First-principles data

Task: estimate the GGA-PBEsol result for MgGaInO4 in #160.
Answer: volume 11.7 Å³ per atom

Task: estimate the r²SCAN result for GaPt2Mg in #225.
Answer: volume 15.0 Å³ per atom

Task: estimate the PET-OMAD-S (machine-learned potential) result for LaYSbBi in #160.
Answer: shear modulus (Hill average) 19.83 GPa, Young's modulus (Hill average) 52.82 GPa, elastic constant C11 77.16 GPa, elastic constant C12 32.19 GPa, elastic constant C13 45.77 GPa and elastic constant C33 69.05 GPa

Task: estimate the PET-OMat-S (machine-learned potential) result for Ni6VTa in #25.
Answer: volume 11.7 Å³ per atom

Task: estimate the BEEF-vdW result for Mo3MnAl2C2 in P3m1 (remark: doubtful: it includes the strain energy of another functional's geometry).
Answer: formation energy -0.19 eV per atom

Q: What does GGA-PBEsol give for ferroelectric TaLiO3 (+1.12% shear strain between [0001] and [11-20])?
A: The energy relative to the unstrained cell is 0.391 meV/atom and the shear stress is 1.091 GPa.

Task: estimate the MACE-MPA-0 (machine-learned potential) result for SrCu2S4 in I41/a.
Answer: elastic constant C44 15.38 GPa, Poisson's ratio (Hill average) 0.373, longitudinal speed of sound in a polycrystal 4.591 km/s, transverse speed of sound in a polycrystal 2.068 km/s and elastic Debye temperature 248.9 K

Task: estimate the GGA-PBEsol result for Mn2SrN3 in #63.
Answer: density of states within about 0.4 eV of the Fermi level 0.576 states/eV per atom